Computed values

monoclinic manganese iron oxide MnFeO3 [Cc] / r²SCAN+U / largest altermagnetic band splitting: 0.18 eV / avg. altermagnetic splitting ΔE_avg: 0.055 eV / energy by which the lowest altermagnetic ordering is favored over its best non-AM competitor: 11.3 meV per magnetic atom